{"compound": "tetragonal Al4MgO8Zn", "space_group": "I-4m2, No. 119", "system": "lead substituting for aluminum, on 1 of 8 sublattice sites", "method": "DFT-PBEsol", "substitution energy [eV]": 7.93}
{"compound": "tetragonal Mg4P2Se", "space_group": "P4/mmm, No. 123", "system": "antimony substituting for selenium, on 1 of 4 sublattice sites", "method": "SevenNet-l3i5 (machine-learned potential)", "substitution energy [eV]": 2.19}
{"compound": "triclinic AlAs3GaIn", "space_group": "P1, No. 1", "system": "mercury substituting for aluminum (site 1 of 2), on 1 of 4 sublattice sites", "method": "DFT-PBEsol", "remark": "doubtful: it includes the strain energy of another functional's geometry", "substitution energy [eV]": 1.59}
{"compound": "tetragonal Cd2S2SeSn", "space_group": "I4mm, No. 107", "system": "silver substituting for tin, on 1 of 5 sublattice sites", "method": "DFT-PBEsol", "substitution energy [eV]": 0.46}
{"compound": "tetragonal AgGaSSe", "space_group": "P-4, No. 81", "system": "zinc substituting for gallium (next to 4 S), on 1 of 8 sublattice sites", "method": "DFT (LDA)", "remark": "doubtful: it includes the strain energy of another functional's geometry", "substitution energy [eV]": 0.73}
{"compound": "beta-TiCl3", "space_group": "P63/mcm", "system": "Mn substituting for Ti, 1 in 6", "method": "DFT-PBE", "remark": "doubtful: it includes the strain energy of another functional's geometry", "substitution energy [eV]": 1.46}
{"compound": "tetragonal CaGe2Pd2", "space_group": "I4/mmm, No. 139", "system": "lead substituting for germanium, on 1 of 10 sublattice sites", "method": "DFT-PBE", "substitution energy [eV]": 0.87}
{"compound": "cubic magnesium monoxide", "space_group": "Fm-3m, No. 225", "system": "phosphorus substituting for oxygen, on 1 of 16 sublattice sites", "method": "DFT-PBE", "remark": "doubtful: it includes the strain energy of another functional's geometry", "substitution energy [eV]": 9.11}
{"compound": "trigonal InN3Sc2", "space_group": "P-3m1, No. 164", "system": "sulfur substituting for nitrogen (next to 6 Sc), on 1 of 12 sublattice sites", "method": "DFT (LDA)", "remark": "doubtful: it includes the strain energy of another functional's geometry", "substitution energy [eV]": 1.56}
{"compound": "MoO8V2", "system": "tin substituting for vanadium (site 2 of 2) in a sheet, on 1 of 6 sublattice sites", "method": "DFT-r2SCAN", "remark": "doubtful: it includes the strain energy of another functional's geometry", "substitution energy [eV]": 5.62}
{"compound": "A15 CoV3", "system": "manganese substituting for cobalt, on 1 of 8 sublattice sites", "method": "PET-OMat-S (machine-learned potential)", "substitution energy [eV]": 0.05}
{"compound": "KMn2As2", "space_group": "I4/mmm", "system": "Co substituting for Mn, 1 in 10", "method": "PET-OMat-S (machine-learned potential)", "substitution energy [eV]": -0.20}